Calculated properties

YTeSe (space group Cmcm)
functional: r2SCAN+rVV10
plasma energy (minimum over polarisation directions): 0.30 eV
solar absorptivity of a planar surface: 61 %
localized surface plasmon resonance quality factor −ε_1/ε_2 at 633 nm: 0.00
spectral reflectance at 633 nm: 39 %
daylight transmittance at a film thickness of 10 nm: 81 %
difference in %R between polarizations (λ = 633 nm): 38 points

Hg2NbMoSe4 (space group Pmm2)
functional: r2SCAN with spin-orbit coupling
average band spin splitting at the Fermi energy calculated with r2SCAN: 61 meV

rutile-type ZrO2 (space group P42/mnm)
functional: r2SCAN meta-GGA
DOS effective mass of electrons m_de: 3.09 m0
effective electron mass m_n* in the direction of lowest mass: 0.91 m0
largest principal value of the conduction-band effective mass tensor: 1.05 m0
vertical energy gap from the conduction band edge to the next band up: 0.19 eV
m*_DOS,h: 1.95 m0
hole effective mass in the lightest direction: 1.89 m0

CaMgC6P (space group P3m1), wavelength: 633, thickness: 10
functional: r2SCAN meta-GGA
plasma energy (minimum over polarisation directions): 0.76 eV
energy width ΔE of the transparent range above the lowest plasmon resonance: 0.17 eV
spectral reflectance at 633 nm: 11 %
localized surface plasmon resonance quality factor −ε_1/ε_2 at 633 nm: 0.00
color coordinate L*: 41
CIELAB a*: 0.00

MgAu2SnSe4 (space group I-4)
functional: r2SCAN+rVV10
magnetization M: 0.00 μB per atom

NbSe2Cl2 (space group P-1)
functional: r2SCAN, of the electrons alone
birefringence Δn: 0.392
refractive index: 2.382

HgICl (space group I-4m2)
functional: HSE06+D3
calculated energy gap: 2.99 eV

LiAgHgI4 (space group P222)
functional: at 0 K, r2SCAN
maximum clamped Pockels coefficient r^S: 11.72 pm/V
clamped Pockels figure of merit n³r maximised over direction: 108.3 pm/V
highest ratio of constant-strain n³r to relative permittivity along the field: 13.33 pm/V

AlGe2Se (space group P-3m1)
functional: optB86b-vdW
calculated energy gap: 0.30 eV

NaSbF6 (space group R-3)
functional: r2SCAN+rVV10
static k value: 3.7

CdZnGe2O6 (space group C2/c)
functional: r2SCAN meta-GGA
atomic volume: 11.9 A^3/atom

CaScNi2As2 (space group P63/mmc)
functional: r2SCAN meta-GGA
volume-normalized absorption cross-section of a small spherical particle in water, averaged over λ = 700–1350 nm: 6.6 μm² per μm³
volume-normalized absorption cross-section of a small spherical particle in water, averaged over λ = 400–700 nm: 13.6 μm² per μm³